| Crystal | Space group | Method | Eg (r2SCAN+SOC) [eV] |
|---|---|---|---|
| cubic Ca3AsBr3 | Pm-3m | r2SCAN with spin-orbit coupling | 1.90 |
| TlSbO2 | C2/m | r2SCAN with spin-orbit coupling | 2.13 |
| W2Se2IBr | P-4m2 | r2SCAN with spin-orbit coupling | 1.21 |